First-principles data

According to HSE06 hybrid DFT, the Mg_{Hf}–Si_{Hf} center in monoclinic hafnium oxide (q = -1, S = 1/2, approximately C1 symmetry) (remark: this charge is never the stable one) has a net spin on all the Hf atoms of -0.02 electrons, a net spin on all the Mg atoms of 0.00 electrons, a net spin on all the O atoms of 1.02 electrons and a net spin on all the Si atoms of 0.00 electrons.